First-principles data

| crystal | space group | case | functional | Bader charge of Ge (ground state) [e] | change in the Bader charge of Ge (from the perfect crystal) [e] |
|---|---|---|---|---|---|
| diamond-cubic Ge | Fd-3m | interstitial Ni, at the measured lattice, charge 0, atom: Ge with 1 Ni at 2.40 Å and 4 Ge at 2.44 to 2.51 Å, 2.4 Å from the defect | r2SCAN | -0.03 | -0.03 |